DFT results

r2SCAN gives Ti$_{3}$Si$_{5}$Ge (C2, no. 5) a mean Si–neighbor distance (10 nearest neighbors) of 2.675 Å and a mean Ge–neighbor distance (10 nearest neighbors) of 2.688 Å.

r2SCAN predicts that Zr$_{2}$Ta$_{4}$Mo$_{2}$Si$_{3}$Ge (C2, no. 5) has a mean Si–neighbor distance (10 nearest neighbors) of 2.634 Å and a mean Ge–neighbor distance (10 nearest neighbors) of 2.665 Å.

r2SCAN gives TiTa$_{2}$Si$_{4}$Ge$_{2}$ (P1, no. 1) a mean Si–neighbor distance (10 nearest neighbors) of 2.709 Å.

r2SCAN predicts that Hf2Ta6Si3Ge (C2) has a mean Si–neighbor distance (10 nearest neighbors) of 2.644 Å and a mean Ge–neighbor distance (10 nearest neighbors) of 2.674 Å.

r2SCAN predicts that PtPdV$_{6}$Si$_{2}$Ge$_{2}$ (Pm, no. 6) has a mean Si–neighbor distance (10 nearest neighbors) of 2.613 Å and a mean Ge–neighbor distance (10 nearest neighbors) of 2.622 Å.

PBEsol predicts that V$_{2}$MnSn$_{2}$Si$_{4}$ (C2, no. 5) has a mean Si–neighbor distance (10 nearest neighbors) of 2.676 Å and a mean Sn–neighbor distance (10 nearest neighbors) of 2.726 Å.

r2SCAN gives V3SiGe5 (C2) a mean Si–neighbor distance (10 nearest neighbors) of 2.655 Å and a mean Ge–neighbor distance (10 nearest neighbors) of 2.671 Å.